DFT results

| Formula | Symmetry | System | Theory | Remark | Result | expt. |
|---|---|---|---|---|---|---|
| HfB (hafnium monoboride) | P2_1/m | - | DFT-r2SCAN | - | cell length a 3.505 angstrom; lattice parameter b 3.222 angstrom; lattice parameter c 4.895 angstrom; theoretical density 12.18 g/cm3; average nearest-neighbor distance ⟨dNN⟩ 2.209 angstrom; average distance from Hf to its 7 nearest neighbors 2.548 angstrom | HfB (phase not stated): density 12.8 g/cm³ |
| ferroelectric lithium metatantalate | - | - | DFT-r2SCAN | without LO-TO splitting | maximum zone-center phonon frequency (no LO-TO splitting) 918 cm^-1 | - |
| MgPb2S2Se | I4/mmm | - | DFT-HSE06 | doubtful: two programs disagree under PBEsol | k (589 nm) 0.131 | - |
| ordered ZrS0.5SeTe0.5 | Pm | - | DFT (LDA) | - | calculated bandgap 0.00 eV | - |
| MgHgBeS3 | Imm2 | - | DFT-PBEsol | - | average volume per atom 20.2 A^3/atom | - |
| KLiZnTe2 | Cm | - | PET-OMat-S+D3(BJ) (machine-learned potential) | - | average volume per atom 28.3 A^3/atom | - |
| ZrIr2Zn | P4/mmm | -0.75% biaxial strain in the (110) plane | HSE12s | - | D(E) averaged from about 0.2 eV below to about 0.2 eV above EF 0.145 states/eV per atom; energy relative to the unstrained structure 2.247 meV/atom; mean biaxial stress (tension positive) -3.247 GPa | - |
| BaMgSe2O6 | R-3 | - | r2SCAN+D3(BJ) | - | average electron effective mass 1.64 m_0 | - |